First-principles data

r²SCAN+rVV10 run on YPd5Si in #123, Cu_{Pd} (12-fold site), 1-in-20 replacement finished: density of states within about 0.4 eV of the Fermi level = 0.178 states/eV per atom
r²SCAN+D3(BJ)-ATM run on Ta5W2VC8 in #8 finished: density of states within about 0.4 eV of the Fermi level = 0.336 states/eV per atom
HSE12s run on Ta3B2 in #127 finished: density of states within about 0.4 eV of the Fermi level = 0.228 states/eV per atom
GGA-PBEsol run on Fe3Ge in Fm-3m, Ag substituting for Fe (next to 8 Fe), 1 in 24 finished: density of states within about 0.4 eV of the Fermi level = 0.884 states/eV per atom, spin polarisation near the Fermi level = -8.75 %, net spin moment of the cell = 39.08 μB, largest spin moment on one atom = 2.585 μB
SCAN run on rock salt zirconium nitride in #225, neutral H_{i}, supercell size: 32 atoms finished: density of states within about 0.4 eV of the Fermi level = 0.299 states/eV per atom
GGA-PBEsol run on Ba2PtSi in Amm2, Al substituting for Si, 1 in 8 finished: density of states within about 0.4 eV of the Fermi level = 0.677 states/eV per atom
GGA-PBEsol run on Y2Fe3Si in #194, Gd_{Y}, 1-in-12 replacement finished: density of states within about 0.4 eV of the Fermi level = 0.878 states/eV per atom, spin polarisation near the Fermi level = -21.39 %, net spin moment of the cell = 31.37 μB, largest spin moment on one atom = 6.810 μB
SG4 run on Mo2V2S5Se3 in #6 finished: density of states within about 0.4 eV of the Fermi level = 0.537 states/eV per atom
BEEF-vdW run on Y4CTe2 in #2 finished: density of states within about 0.4 eV of the Fermi level = 0.686 states/eV per atom
rVV10 run on USbBi in P4/nmm, Cd substituting for Bi, 1 in 8 (remark: doubtful: the cells may be in different spin or electronic states, so their differences needn't come from the stated change) finished: density of states within about 0.4 eV of the Fermi level = 1.644 states/eV per atom, net spin moment of the cell = 0.038 μB, largest spin moment on one atom = 2.029 μB
GGA-PBEsol run on Ca2Pd6Ga in #12, In_{Pd} (11-fold site), 1-in-24 replacement finished: density of states within about 0.4 eV of the Fermi level = 0.368 states/eV per atom
r²SCAN run on La2Y2Sb3Bi in #139 (remark: doubtful: the average over energy may be far from the value at the Fermi level itself, and can even change the other way) finished: density of states within about 0.4 eV of the Fermi level = 0.123 states/eV per atom